Simulation summary

Al2As2GaP (space group Imm2) was studied in PET-MAD-S 1.6 (machine-learned potential), where its volume equals 22.0 Å³/atom.
Within HSE, PdPtRh8 (space group P4/m) is found to have a volume of 13.8 Å³/atom.
AsAuBa2 (space group R-3m) was studied in GGA-PBEsol, where its volume equals 36.0 Å³/atom.
Within rev-vdW-DF2, Ge2S10Sn3 (space group P-3m1) (-0.8% biaxial strain in the (0001) plane) is found to have a volume of 21.7 Å³/atom.
O8P2SrTa (space group C2/m) (-1% biaxial strain in the (001) plane) was studied in HSE, where its volume equals 13.7 Å³/atom.
Within r²SCAN, Cu2InMg3 (space group P4/mmm) is found to have a volume of 17.7 Å³/atom.
AgAl4Cu (space group P4/mcc) was studied in rev-vdW-DF2, where its volume equals 16.3 Å³/atom.
Within r²SCAN, AlIn2P3 (space group P63mc) is found to have a volume of 23.9 Å³/atom.
Within r²SCAN, Al3GaSc2 (space group R-3m) is found to have a volume of 17.7 Å³/atom.
Within HSE, BaCu2Ni (space group R3m) is found to have a volume of 21.1 Å³/atom.
Within GGA-PBEsol, CdPb4Te5 (space group I4/mmm) is found to have a volume of 32.2 Å³/atom.
CrMo3 (space group Immm) was studied in HISS, where its volume equals 14.4 Å³/atom.
Within GGA-PBEsol, AuBr3Cs2Rb2 (space group Cmmm) is found to have a volume of 43.4 Å³/atom.
Within r²SCAN, SrPtAuIn (space group R3m) is found to have a volume of 24.6 Å³/atom.
Within GGA-PBEsol, Cu4HfRu (space group F-43m) is found to have a volume of 12.9 Å³/atom.
VHfS3Se (space group P3m1) was studied in vdW-DF-cx, where its volume equals 19.9 Å³/atom.